crystal	case	theory	remark	κ_lat at 300 K with defect-induced IFC changes alone (defect mass set to zero) [W m⁻¹ K⁻¹]
4H-silicon carbide	iron interstitial, 4H polytype, +2 charge state, defect concentration 1×10²⁰ cm⁻³, free-carrier scattering neglected, directionally averaged	r2SCAN + T-matrix and Boltzmann transport	this method missed its lab check on dopants that give free carriers; the defect's scattering is probably a little low	328